First-principles data

| Compound | Case | Method | Remark | Result |
|---|---|---|---|---|
| amorphous ternary oxide containing indium and gallium in a mole ratio of 1 to 2 | O atom (neighbours Ga at 1.87 Å (which has 4 O), Ga at 1.89 Å (3 O), Ga at 1.92 Å (5 O); 3.05 Å from the defect) at an O vacancy with one H 2.5 Å away (charge 0; as H on metal; the missing O was bonded to 1 In and 3 Ga; the metals nearest to the vacant site are Ga at 1.8 Å, Ga at 2.0 Å, Ga at 2.3 Å, In at 2.6 Å and Ga at 3.2 Å) | HSE06 on r2SCAN geometries | a learned potential made the glass; this form is never the stable one in HSE06 | net s spin on the atom (in its PAW sphere) 0.005 electrons; net p spin on the atom (in its PAW sphere) 0.039 electrons |
| amorphous 1:4:1 indium-gallium-zinc oxide | Ga atom (neighbours O at 1.93, 1.99, 2.03 and 2.05 Å; H at 1.82 Å; nearest metal Ga at 2.97 Å; 1.67 Å from the defect) at an O vacancy holding one H (charge 0; as H on metal; the missing O was bonded to 2 Ga; nearest metals Ga at 1.7 Å, Ga at 2.1 Å, Ga at 2.7 Å, Zn at 2.8 Å and Zn at 3.1 Å) | HSE06 on r2SCAN geometries | a learned potential made the glass; it may ionize in a larger cell; this form is never the stable one in HSE06 | net s spin on the atom (in its PAW sphere) 0.044 electrons; net p spin on the atom (in its PAW sphere) 0.042 electrons; net d spin on the atom (in its PAW sphere) 0.013 electrons |
| amorphous In-Ga-Zn oxide (In:Ga:Zn = 2:1:3) | O atom (neighbours Zn at 1.94 Å (which has 4 O), Zn at 2.00 Å (4 O), In at 2.11 Å (5 O), In at 2.44 Å (4 O); 3.03 Å from the defect) at an O vacancy with one H 3.0 Å away (charge 0; as H on metal; the missing O was bonded to 2 In and 2 Zn; the metals nearest to the vacant site are In at 1.8 Å, Zn at 2.1 Å, Zn at 2.1 Å, Zn at 2.5 Å and Zn at 3.4 Å) | DFT (r2SCAN) | a learned potential made the glass; the structure isn't a minimum in HSE06; this form is never the stable one in HSE06 | net s spin on the atom (in its PAW sphere) 0.005 electrons; net p spin on the atom (in its PAW sphere) 0.056 electrons |
| non-crystalline InGaZnO4 | H atom (neighbours Zn at 1.53 Å (which has 2 O); nearest O at 2.53 and 2.85 Å) at an O vacancy holding one H (charge 0; as H on metal; the missing O was bonded to 1 Ga and 2 Zn; nearest metals Zn at 1.8 Å, Ga at 1.9 Å, Zn at 2.0 Å, Zn at 2.7 Å and Zn at 3.3 Å) | DFT (r2SCAN) | a learned potential made the glass; it may ionize in a larger cell; this form is never the stable one in HSE06 | net s spin on the atom (in its PAW sphere) 0.039 electrons |
| amorphous ternary oxide containing gallium and zinc in a mole ratio of 5 to 1 | H atom (neighbours Ga at 1.62 Å (which has 4 O), Ga at 1.80 Å (3 O); nearest O at 2.52 and 2.63 Å) at an O vacancy holding one H (charge 0; as H on metal; the missing O was bonded to 3 Ga and 1 Zn; nearest metals Ga at 1.6 Å, Ga at 1.9 Å, Ga at 2.0 Å, Zn at 2.6 Å and Ga at 3.5 Å) | LAK on r2SCAN geometries | a learned potential made the glass; this form is never the stable one in HSE06 | net s spin on the atom (in its PAW sphere) 0.028 electrons |
| amorphous ternary oxide containing gallium and zinc in a mole ratio of 2 to 1 | Ga atom (neighbours O at 1.79, 1.83 and 1.89 Å; H at 1.66 Å; nearest metal Zn at 3.05 Å; 1.66 Å from the defect) at an O vacancy holding one H (charge 0; as H on metal; the missing O was bonded to 3 Ga; nearest metals Ga at 1.7 Å, Ga at 2.0 Å, Ga at 2.0 Å, Zn at 3.5 Å and Ga at 3.5 Å) | HSE06 on r2SCAN geometries | a learned potential made the glass; this form is never the stable one in HSE06 | net s spin on the atom (in its PAW sphere) 0.029 electrons; net p spin on the atom (in its PAW sphere) 0.051 electrons; net d spin on the atom (in its PAW sphere) 0.011 electrons |
| amorphous 1:3:6 indium-gallium-zinc oxide | O atom (neighbours Zn at 1.97 Å (which has 4 O), Zn at 1.98 Å (3 O), Zn at 2.03 Å (4 O), In at 2.14 Å (3 O); 3.14 Å from the defect) at an O vacancy holding one H (charge 0; as H on metal; the missing O was bonded to 4 Zn; nearest metals Zn at 1.8 Å, Zn at 2.2 Å, Zn at 2.8 Å, Zn at 2.9 Å and In at 3.4 Å) | LAK on r2SCAN geometries | a learned potential made the glass; it may ionize in a larger cell; this form is never the stable one in HSE06 | net s spin on the atom (in its PAW sphere) 0.013 electrons; net p spin on the atom (in its PAW sphere) 0.084 electrons |
| amorphous Ga-Zn oxide (Ga:Zn = 1:1) | Ga atom (neighbours O at 1.81, 1.88, 1.92, 2.04 and 2.08 Å; nearest metal Ga at 2.88 Å; 4.88 Å from the defect) at an O vacancy (charge +1; the missing O was bonded to 2 Ga and 1 Zn; nearest metals Ga at 1.6 Å, Ga at 2.0 Å, Zn at 2.4 Å, Zn at 3.1 Å and Zn at 3.2 Å) | LAK on r2SCAN geometries | a learned potential made the glass; this form is never the stable one in HSE06 | net s spin on the atom (in its PAW sphere) 0.002 electrons; net p spin on the atom (in its PAW sphere) 0.003 electrons; net d spin on the atom (in its PAW sphere) 0.002 electrons |
| amorphous In-Ga-Zn oxide (In:Ga:Zn = 1:1:4) | Zn atom (neighbours O at 2.05, 2.09, 2.09 and 2.21 Å; H at 1.89 Å; nearest metal Ga at 2.90 Å; 1.7 Å from the defect) at an O vacancy holding one H (charge 0; as H on metal; the missing O was bonded to 1 Ga and 2 Zn; nearest metals Zn at 1.7 Å, Ga at 1.8 Å, Zn at 2.1 Å, Zn at 3.1 Å and Zn at 3.2 Å) | HSE06 on r2SCAN geometries | a learned potential made the glass; it may ionize in a larger cell; this form is never the stable one in HSE06 | net s spin on the atom (in its PAW sphere) 0.007 electrons; net p spin on the atom (in its PAW sphere) 0.013 electrons; net d spin on the atom (in its PAW sphere) 0.016 electrons |
| amorphous ternary oxide containing indium and zinc in a mole ratio of 1 to 2 | Zn atom (neighbours O at 1.87, 2.00 and 2.03 Å; nearest metal Zn at 2.75 Å; 1.94 Å from the defect) with the most spin in its sphere at an O vacancy with one H 2.7 Å away (charge 0; as H on metal; the missing O was bonded to 1 In and 3 Zn; the metals nearest to the vacant site are Zn at 1.8 Å, Zn at 1.9 Å, Zn at 1.9 Å, In at 2.6 Å and In at 2.9 Å) | DFT (r2SCAN) | a learned potential made the glass; it may ionize in a larger cell; this form is never the stable one in HSE06 | net s spin on the atom (in its PAW sphere) 0.065 electrons; net p spin on the atom (in its PAW sphere) 0.060 electrons; net d spin on the atom (in its PAW sphere) 0.001 electrons |
| amorphous 5:1:6 indium-gallium-zinc oxide | H atom (neighbours Zn at 1.58 Å (which has 3 O), In at 2.00 Å (4 O); nearest O at 2.45 and 2.76 Å) at an O vacancy holding one H (charge 0; as H on metal; the missing O was bonded to 2 In and 2 Zn; nearest metals In at 1.7 Å, In at 2.1 Å, Zn at 2.5 Å, Zn at 2.7 Å and Zn at 2.9 Å) | DFT (r2SCAN) | a learned potential made the glass; it may ionize in a larger cell; this form is never the stable one in HSE06 | net s spin on the atom (in its PAW sphere) 0.018 electrons |
| amorphous ternary oxide containing gallium and zinc in a mole ratio of 1 to 2 | O atom (neighbours Zn at 1.93 Å (which has 2 O), Zn at 1.94 Å (4 O), Ga at 2.04 Å (4 O), Zn at 2.14 Å (4 O); 2.66 Å from the defect) at an O vacancy holding one H (charge 0; as H on metal; the missing O was bonded to 1 Ga and 3 Zn; nearest metals Ga at 2.0 Å, Zn at 2.0 Å, Zn at 2.5 Å, Zn at 2.5 Å and Zn at 2.8 Å) | LAK on r2SCAN geometries | a learned potential made the glass; this form is never the stable one in HSE06 | net s spin on the atom (in its PAW sphere) 0.003 electrons; net p spin on the atom (in its PAW sphere) 0.046 electrons |
| amorphous 1:1:2 indium-gallium-zinc oxide | In atom (neighbours O at 2.04, 2.06, 2.06 and 2.11 Å; nearest metal Zn at 2.91 Å; 5.27 Å from the defect) at an O vacancy with one H 4.3 Å away (charge 0; as H on metal; the missing O was bonded to 2 In and 2 Zn; the metals nearest to the vacant site are Zn at 1.9 Å, In at 2.1 Å, Zn at 2.2 Å, Zn at 2.6 Å and Zn at 3.2 Å) | DFT (r2SCAN) | a learned potential made the glass; it may ionize in a larger cell; this form is never the stable one in HSE06 | net s spin on the atom (in its PAW sphere) 0.003 electrons; net p spin on the atom (in its PAW sphere) 0.000 electrons; net d spin on the atom (in its PAW sphere) 0.000 electrons |
| amorphous 1:3:2 indium-gallium-zinc oxide | O atom (neighbours Ga at 1.79 Å (which has 4 O), Zn at 1.93 Å (5 O), In at 2.02 Å (4 O); 2.49 Å from the defect) at an O vacancy with one H 2.4 Å away (charge 0; as H on metal; the missing O was bonded to 2 In, 1 Ga and 1 Zn; the metals nearest to the vacant site are In at 2.0 Å, In at 2.1 Å, Ga at 2.2 Å, Zn at 2.5 Å and Zn at 3.6 Å) | HSE06 on r2SCAN geometries | a learned potential made the glass; this form is never the stable one in HSE06 | net s spin on the atom (in its PAW sphere) 0.004 electrons; net p spin on the atom (in its PAW sphere) 0.050 electrons |